When an O atom (bonded to 2 In, 1 Ga and 1 Zn at 1.85 to 2.49 Å) in am-InGaZnO$_{4}$ (sample 1, generated by quenching, no defect introduced) is calculated with LAK on r2SCAN geometries (remark: such values missed their lab check; a learned potential made the glass), the NQCC C_Q for ¹⁷O is 3.11 MHz.